Calculated properties

## gas-phase dissociative electron attachment e⁻ + SiMe2(OMe) → SiMe(OMe) + CH3⁻
ωB97M-V//ωB97X-D3(BJ) results
remark: not checked against measurements
thermochemical reaction threshold ΔE(0 K): 2.02 eV

## gas-phase EI fragmentation BHF + e⁻ → [BH]⁺ + F + 2e⁻
r²SCAN-D4//ωB97X-D3(BJ) results
remark: not checked against measurements
thermochemical reaction threshold ΔE(0 K): 16.17 eV